Compound, Case, Functional, Bader charge of Si (average) [e], Bader charge of Zr (average) [e], Bader charge of O (average) [e]
polar orthorhombic (Pca21) ZrO2 with Si on 6.25% of the cation sites, "(001) film at -2% biaxial strain, one quasi-random Zr30Si2O64 cell", r2SCAN+rVV10, 3.31, 2.69, -1.36